HSE06 gives bromine replacing tellurium (Br(Te)) in stannite HgCu2SiTe4 (No. 121) (substitution level 1/16) (remark: doubtful: it includes the strain energy of another functional's geometry) an energy of substitution of 0.65 eV. HSE06 gives Tl2S2Te (Cmc21) a computed electronic band gap of 0.97 eV. PBEsol gives carbon replacing oxygen (C(O)) (next to 4 Ca) in pyrochlore Nb2Ca2O7 (substitution level 1/28) (remark: doubtful: the moment doesn't fit the electron count, so bands are partly filled on this k-mesh) a net μ_spin per cell of 2.188 Bohr magnetons and a largest on-site spin moment of 1.331 Bohr magnetons. HSE06 predicts that PdPtLa2 (No. 166) has a computed electronic band gap of 0.00 eV.